Simulation summary

r2SCAN on HSE06 geometries run on monoclinic HfO2 (#14), Li–Sn defect pair (Li(i)–Sn(Hf)), charge 0, spin 1/2, about C1 symmetry, nucleus: O with 1 Li at 2.07 Å, 3 Hf at 2.17 to 2.20 Å and 1 Sn at 2.45 Å, 2.45 Å from the atom with the most spin (remark: this charge is never the stable one; in a test radical the isotropic part was over 25% off the all-electron value) finished: isotropic hyperfine interaction with the oxygen-17 nucleus = -93.7 MHz, anisotropic ¹⁷O hyperfine coupling constant b (A∥ = a + 2b) = -11.3 MHz